formula  space group  case  method  remark  result
one Au atom on a free-standing pristine TaS2 monolayer with the trigonal prismatic 1H structure  -  landing site, 48 atoms in the sheet supercell  rev-vdW-DF2  -  work function (on the atom's side) 5.70 eV
MoSi2  I4/mmm  free-standing 2.96 nm thick (101) film, 30 atomic layers, both faces Si-terminated and cut 0.99 Å above the next Mo layer  PBEsol on rescaled r2SCAN geometries  this method missed its lab check on elements' work functions  work function 5.05 eV
NH2 adlayer on the N-terminated ε-TaN(10-11) surface  -  A = 1.12 nm²  rev-vdW-DF2  at best metastable in rev-vdW-DF2; a forced packing, past saturation  work function (14.3 per nm²) 2.39 eV; mean Bader charge per adsorbate (14.3 per nm²) -0.42 e
CoAl(110) slab with Al/Co termination and an AlCl adsorbate layer  -  A = 0.91 nm²  rev-vdW-DF2  lies above a mixture of thinner and denser layers in rev-vdW-DF2  work function (5.5 per nm²) 4.91 eV; mean Bader charge per adsorbate (5.5 per nm²) 0.78 e
F-adsorbed Ir(111) (θ = 23.6 F/nm², initially adsorbate-free surface)  -  cell area 0.76 nm²  rev-vdW-DF2//r2SCAN+rVV10  a rebuilt layer, which a real surface needn't reach; r2SCAN+rVV10 missed its lab check on level shifts  work function 8.09 eV; change in work function from the unmodified surface 2.32 eV
pseudomorphic Al/TaC(100) with a clean substrate surface  -  3 ML film  r2SCAN+rVV10  -  work function 4.22 eV; shortest distance from the first layer to substrate C 2.01 Å; Bader charge per atom of the first layer 0.60 e; magnitude of the top layer's Hirshfeld spin moment per atom 0.00 μB
Cl-adsorbed Ag(100) (θ = 9.0 Cl/nm², initially adsorbate-free surface)  -  cell area 1.33 nm²  RPBE//r2SCAN+rVV10  a rebuilt layer, which a real surface needn't reach; r2SCAN+rVV10 missed its lab check on level shifts  work function 5.62 eV; change in work function from the unmodified surface 1.57 eV
Pt adatom (single atom) on defect-free freestanding graphene  -  landing site, 72 atoms in the sheet supercell  r2SCAN+rVV10  -  work function (on the atom's side) 4.15 eV
RuAl  No. 221  freestanding 1.94-nm-thick (100)-oriented thin film, atomic layers: 13, termination: Al on both faces  PBEsol on rescaled r2SCAN geometries  this method missed its lab check on elements' work functions  work function 3.24 eV
bare TiN(100)  -  full inhibitor layer of 3-hexyne (bound by hexyne → C6H9* + ½ H2), 1.78 nm² cell, 2.8 molecules per nm²  r2SCAN+rVV10  its electronic state is in doubt  work function 3.19 eV
an adlayer of CH on Ni-terminated δ-Ni2Si(100) (axes b < a < c)  -  1.05 nm² cell  rev-vdW-DF2  -  work function (1.0 per nm²) 4.85 eV; mean Bader charge per adsorbate (1.0 per nm²) -1.05 e; work function (3.8 per nm²) 4.51 eV; mean Bader charge per adsorbate (3.8 per nm²) -1.05 e; work function (5.7 per nm²) 4.39 eV; mean Bader charge per adsorbate (5.7 per nm²) -1.11 e
epitaxial Re strained to the in-plane lattice of Os(0001)  -  3 ML film  r2SCAN+rVV10  -  work function 5.16 eV; shortest distance from the first layer to substrate Os 2.66 Å; Bader charge per atom of the first layer 0.15 e; magnitude of the top layer's Hirshfeld spin moment per atom 0.00 μB; top layer's d-band centre relative to the Fermi level -0.50 eV
pseudomorphic Fe on W(110)  -  3 monolayers  r2SCAN+rVV10  -  work function 4.26 eV; shortest distance from the first layer to substrate W 2.57 Å; Bader charge per atom of the first layer -0.02 e; magnitude of the top layer's Hirshfeld spin moment per atom 3.09 μB; top layer's d-band centre relative to the Fermi level -1.14 eV
CH3C on Ru(0001)  -  A = 1.02 nm²  rev-vdW-DF2  a forced packing, past saturation  work function (12.8 per nm²) 3.19 eV; mean Bader charge per adsorbate (12.8 per nm²) -0.37 e
Al3Sc  No. 221  free-standing [111] nanowire (d = 0.78 nm), modeled as a periodic Al15Sc5 cell of 20 atoms  RPBE on rescaled r2SCAN geometries  this method missed its lab check on elements' work functions; run without spin, though it may be magnetic  work function 3.72 eV
rhodium (111) substrate carrying an adsorbed layer of atomic phosphorus  -  A = 1.01 nm²  rev-vdW-DF2  -  work function (7.9 per nm²) 5.23 eV; mean Bader charge per adsorbate (7.9 per nm²) 0.18 e; work function (9.9 per nm²) 5.20 eV; mean Bader charge per adsorbate (9.9 per nm²) 0.16 e; work function (11.9 per nm²) 5.20 eV; mean Bader charge per adsorbate (11.9 per nm²) 0.14 e
NiAl  No. 221  freestanding 3.04-nm-thick (110)-oriented thin film, 15 ML thick  r2SCAN meta-GGA  this method missed its lab check on elements' work functions  work function 4.85 eV
an adlayer of atomic H on Al-terminated θ-CuAl2(001)  -  1.46 nm² cell  rev-vdW-DF2  -  work function (8.2 per nm²) 4.71 eV; mean Bader charge per adsorbate (8.2 per nm²) -0.77 e; work function (10.9 per nm²) 5.16 eV; mean Bader charge per adsorbate (10.9 per nm²) -0.75 e; work function (19.2 per nm²) 5.97 eV; mean Bader charge per adsorbate (19.2 per nm²) -0.74 e
single In atom on free-standing graphene with a divacancy whose rim is decorated with one H on each of its 4 atoms  -  landing site, 74 atoms in the sheet supercell  r2SCAN+rVV10  -  work function (on the atom's side) 3.70 eV
C6H6 adlayer on the Si/Ti-terminated C54-TiSi2(131) surface (a < b < c)  -  A = 1.11 nm²  rev-vdW-DF2  a forced packing, past saturation  work function (3.6 per nm²) 3.26 eV; mean Bader charge per adsorbate (3.6 per nm²) -0.35 e
SiH(ads) layer on HfSi(210) (Si-term., b < c < a)  -  A = 1.07 nm²  rev-vdW-DF2  lies above a mixture of thinner and denser layers in rev-vdW-DF2  work function (5.6 per nm²) 4.79 eV; mean Bader charge per adsorbate (5.6 per nm²) -0.29 e
epitaxial Ru strained to the in-plane lattice of Ni(100)  -  2 ML film  r2SCAN+rVV10  -  work function 5.14 eV; shortest distance from the first layer to substrate Ni 2.58 Å; Bader charge per atom of the first layer 0.05 e; magnitude of the top layer's Hirshfeld spin moment per atom 0.12 μB; top layer's d-band centre relative to the Fermi level -1.86 eV
epitaxial Ta strained to the in-plane lattice of Rh(100)  -  1 monolayer  r2SCAN+rVV10  -  work function 5.07 eV; shortest distance from the first layer to substrate Rh 2.75 Å; Bader charge per atom of the first layer 0.47 e; magnitude of the top layer's Hirshfeld spin moment per atom 0.00 μB; top layer's d-band centre relative to the Fermi level 0.84 eV
pseudomorphic Ru/MgO(100) with a clean substrate surface  -  2 ML film  r2SCAN+rVV10  -  work function 4.70 eV; shortest distance from the first layer to substrate O 2.22 Å; Bader charge per atom of the first layer -0.14 e; magnitude of the top layer's Hirshfeld spin moment per atom 1.12 μB; top layer's d-band centre relative to the Fermi level -1.57 eV